First-principles data

| Formula | Symmetry | Case | Method | Remark | Result |
|---|---|---|---|---|---|
| (105)-oriented BiIn4Te3 surface | I4/mmm, no. 139 | - | r²SCAN+rVV10 | - | workfunction 4.36 eV |
| B2 RuAl | Pm-3m | (310) surface | r²SCAN | - | workfunction 4.18 eV |
| Sr4Bi2O | I4mm, no. 107 | - | HSE06 | - | calculated smallest direct gap 1.60 eV; calculated electronic band gap E_g with SOC included 0.89 eV |
| Cu2BeSiTe4 | I-4, no. 82 | - | a search for surface states (r²SCAN) | may differ on a face or cut of like energy | calculated total extent of surface states into the band gap 0.82 eV |
| (20-21)-oriented NiAs-type PtBi surface | - | - | r²SCAN+rVV10 | - | workfunction 4.48 eV |
| ScSn6Te8 | R-3 | - | r²SCAN+rVV10 | - | average volume per atom 34.3 Å3/atom |
| tetragonal Y2Ge2O7 | - | - | r²SCAN | - | crystal density 5.00 g/cm3; energy relative to competing phases 17 meV/atom; energy of cohesion 6.07 eV/atom |
| Nb5As4 | I4/m, no. 87 | - | r²SCAN | - | formation enthalpy -0.71 eV/atom |
| HgSn3SbAs | P2_1/m, no. 11 | - | r²SCAN+rVV10 | - | crystal density 7.90 g/cm3; energy relative to competing phases 69 meV/atom; energy of cohesion 2.80 eV/atom; N(E_F) 0.40 per eV per atom |
| Hf5TaC4 | C2/m | - | LDA | - | formation enthalpy -0.79 eV/atom |
| (112)-oriented Cs3IO5 surface | P4/nmm, no. 129 | - | r²SCAN | - | surface formation energy 0.30 J/m² |
| Y2Zn17 | R-3m, no. 166 | - | r²SCAN | - | shear modulus μ 64 GPa; Young's modulus 157 GPa |
| potarite (PdHg) | P4/mmm | - | LDA | - | shear modulus μ 46 GPa; Young's modulus 127 GPa |
| NiGe2 | Cmce, no. 64 | - | r²SCAN | - | average volume per atom 14.8 Å3/atom |
| FeB-type LaSi | Pnma | - | r²SCAN+rVV10 | - | maximum magnetic moment on an individual atom 0.08 μB; μ_0M_s 0.00 T; unsigned degree of spin polarisation at E_F 0.00 %; energy gain of the FM state over the most stable alternative spin configuration -7 meV per magnetic atom |
| K2Zn2O3 | P21/c | - | HSE06 | - | calculated VBM–CBM gap 3.15 eV |